Simulation summary

Crystal & Symmetry & Method & Remark & Formation energy [eV/atom] \\
\hline
ordered Ge₀.₈Si₀.₂ & C2/m, no. 12 & LDA & - & 0.01 \\
MnFe₆Pt & P4/mmm, no. 123 & PBE & doubtful: it includes the strain energy of another functional's geometry & 0.03 \\
Co₂NiAs₂O₈ & P2₁/c, no. 14 & PBE+U & - & -1.56 \\
Ga4NPAs2 & R3m & PET-OMat-S (machine-learned potential) & - & -0.18 \\